Simulation summary

| Crystal | Symmetry | Case | Theory | Remark | Result |
|---|---|---|---|---|---|
| K2SrCd2Te4 | C2/m | (010) plane strained biaxially by -1.6% | HSE06 | - | a-axis length 17.31 Å; b 4.664 Å; unit-cell parameter c 8.592 Å; calculated density 4.596 g/cc; average nearest-neighbor distance 3.053 Å; minimum first-shell distance around Te 2.764 Å |
| CO2 | Pbcn | at p = 2 GPa | DD-RSH-CAM | - | calculated E_g 12.17 eV |
| Ca5Bi2O2 | P4/mmm | (001) plane strained biaxially by +2.4% | evGW0@r²SCAN | - | calculated E_g 2.37 eV |
| Au2SnSb | P4/mmm | - | r2SCAN | doubtful: the k-mesh, or the interpolation on it, may be too coarse | near-Fermi-level density of states (DOS, window half-width ≈ 0.4 eV) 0.424 states/eV per atom; energy relative to the ordered R-3m structure 3.564 meV per atom |